Simulation summary

Compound & Space group & Method & Remark & Result \\
\hline
orthorhombic Ta$_{3}$NbW$_{2}$Ag$_{2}$ & Pmm2, no. 25 & optB88-vdW & doubtful: it includes the strain energy of another functional's geometry & E$_{form}$ 0.19 eV atom⁻¹ \\
orthorhombic TaNbRu$_{2}$Co$_{2}$ & Imm2, no. 44 & r²SCAN & - & mass density 11.84 g/cm3; average nearest-neighbour interatomic distance 2.558 Å; lattice parameter a 4.807 Å; unit cell dimension b 5.004 Å; lattice parameter c 6.926 Å; average nearest-neighbor distance at the 16-coordinate Ta site 2.907 Å \\
rhombohedral Be$_{3}$HgZn$_{3}$S$_{7}$ & R3m, no. 160 & HSE & - & lattice parameter a 3.694 Å; lattice parameter c 64.58 Å; mass density 4.231 g/cm3; average nearest-neighbour interatomic distance 2.202 Å \\
orthorhombic Nb$_{3}$Ga$_{4}$ & Immm, no. 71 & r²SCAN & - & density of electronic states g(E) within roughly 0.2 eV on either side of the Fermi level 0.423 states/eV per atom; isotropic shear modulus μ (Hill approximation) 72.70 GPa; E$_{VRH}$ 188.6 GPa; Hill-averaged Poisson ratio 0.297; speed of sound (longitudinal, polycrystalline) 5.582 km s⁻¹; polycrystalline transverse sound velocity 2.998 km s⁻¹ \\